{"compound": "BAs (F-43m) with O on 6.25% of the As sites (2.3×10²¹ cm⁻³)", "system": "periodic array of neutral dopants, at the undoped r2SCAN lattice, site symmetry mm2, no spin-orbit coupling", "method": "r2SCAN", "remark": "not checked against measurements", "net magnetic moment per dopant [μB]": 1, "spin magnetic moment at the O site [μB]": 0.03, "magnetic moment on the neighbours of O [μB]": 0.40}
{"compound": "otherwise hydrogen-terminated Si(110) surface", "system": "band of the Si-H stretch of SiH bonded to Ge and two Si (one mode per cell) beside the reacting site before the step SiH2Cl2(g) → SiH2Cl* + Cl* (at two bonded surface atoms (bare Ge and bare Ge)), cell covering 1.3 square nanometres", "method": "PBEsol", "average length of the stretching bonds [Å]": 1.513}
{"compound": "PtCl2(CO)2 adsorbed on Si-terminated PtSi(011) (axes b < a < c) precovered with 3.8 CH3 per nm²", "system": "1.58 nm² of surface per periodic cell", "method": "rev-vdW-DF2", "remark": "this method missed its lab check on clean surfaces; the layer rearranges into a higher form than its reference, and a lower one may exist; an adsorbed state may be short-lived; it may split as it lands; a pose with a barely broken bond is lower", "weakening of adsorption relative to the clean surface (positive if weaker) [eV]": 1.15}
{"compound": "monoclinic (P21/c) ZrO2 with N on 1.56% of the anion sites and Cl on 1.56% of the anion sites", "system": "stress-free, Zr32O62NCl cell", "method": "HSE06", "remark": "not checked against measurements", "calculated electronic band gap (counting any defect levels) [eV]": 5.03}
{"compound": "clean Al(111)", "system": "ordered monolayer of the carboxylic acid C9H18O2 (R-COOH → RCOO* + ½ H2, R = octyl), Γ = 4.15 molecules nm⁻², 2/cell", "method": "rev-vdW-DF2", "remark": "not checked against measurements; a thicker slab binds a little more weakly", "energy change per molecule on reaction of the gas with the uncoated surface (negative if energy is released) [eV]": -2.38, "area-normalised energy of reaction between the uncoated substrate and the vapour (negative when exothermic) [eV/nm²]": -9.9}
{"compound": "the transition state of the gas-phase protolysis SiHCl2OH + H2O → SiCl2(OH)2 + H2", "system": "singlet path", "method": "ωB97X-D3(BJ)", "length of the breaking Si–H bond [Å]": 1.67, "Mayer bond order of the scissile silicon–hydrogen bond": 0.59, "length of the breaking H–O bond [Å]": 1.14, "Mayer bond order of the scissile hydrogen–oxygen bond": 0.49, "interatomic distance R(Si-O) of the incipient bond [Å]": 1.81, "Mayer bond order of the forming Si-O bond": 0.79}
{"compound": "a Ga vacancy near the interface of pseudomorphic Al0.25Ga0.75N on GaN(0001)", "system": "4.2 Å into the GaN from interface 2, the N face, (000-1), of GaN against Al0.25Ga0.75N, at a site bonded to 4 N", "method": "TASK", "remark": "one site in one model; the same calculation in HSE06 missed its lab check", "effective Hubbard correlation energy U of the defect at charge -1 [eV]": 0.43, "effective Hubbard correlation energy U of the defect at charge -2 [eV]": 0.43}
{"compound": "As at the symmetric Σ17 [001] tilt grain boundary with (530) boundary plane in bcc Mo", "system": "solute in its most stable interstitial site, area per solute 0.87 nm²", "method": "r2SCAN", "remark": "this method missed its lab check", "E_seg relative to a substitutional site in bulk Mo (negative if bound) [eV]": -0.62}